Simulation summary

- a free-standing (-101) film of 8 cation layers cut from monoclinic (P21/c) Hf0.5Zr0.5O2, Hf and Zr in alternate planes, with 1 × (O replaced by NH) on each face per 35 Å² cell: one-shot HSE06 on r2SCAN+rVV10 orbitals and geometries (remark: this method missed its lab check; sensitive to the arrangement of H; the k-mesh can miss a band edge) mean bulk-based ionization potential (IP) of the top and bottom surfaces 7.08 eV